[PBE] TaGa2Al (I-4m2), (100) face, film 3.8 angstroms in thickness: density of states within about 0.2 eV of the Fermi level = 0.602 states/eV per atom